[r2SCAN] Fe7Pt (Im-3m, no. 229): density ρ = 9.84 g/cc, formation energy with respect to competing phases = 9 meV atom⁻¹, cohesive energy E_c = 4.91 eV/atom, DOS at E_F = 0.33 per eV per atom
[r²SCAN+rVV10] YBiO3 (R3c, no. 161): enthalpy of formation = -2.59 eV/atom
[G₀W₀@HSE06] Li3TbTe3 (R-3, no. 148) (remark: 4f levels left out): smallest direct quasiparticle gap from G0W0 on top of HSE06 = 3.74 eV, smallest vertical gap relative to the band gap E_g, both from HSE06-based G₀W₀ = 0.47 eV
[r2SCAN] Ti3CrGaGe3 (P-31m, no. 162): density ρ = 6.49 g/cc, formation energy with respect to competing phases = 210 meV atom⁻¹, cohesive energy E_c = 4.32 eV/atom, DOS at E_F = 0.73 per eV per atom
[r2SCAN] Cs3Mg2Cl7 (I4/mmm): enthalpy of formation = -2.27 eV/atom
[GW (G₀W₀@r²SCAN)] K2C2O4 (Pbam): theoretical band gap = 6.68 eV
[r²SCAN+rVV10] Zr4AsTe5 (C2/m, no. 12): K_0 = 56 GPa
[r2SCAN] Sc6Ni2Si (P-62m, no. 189): relative mass taken up as H2 in the first step = 0.16 %
[r²SCAN+U] ZnCoF6 (R-3, no. 148): density ρ = 4.40 g/cc, formation energy with respect to competing phases = -30 meV atom⁻¹
[a test of r²SCAN+rVV10's magnetic order (no splitting calculated)] K2CuCl4·2H2O (P42/mnm, no. 136) (remark: not an altermagnet): average altermagnetic spin splitting (HSE06) = 0.000 eV
[r2SCAN] (021)-oriented Hf3MoZn2 surface (Cmmm, no. 65): vacuum work function = 3.82 eV
[HSE06] CdIn2GeN4 (I-42m, no. 121): theoretical band gap = 1.15 eV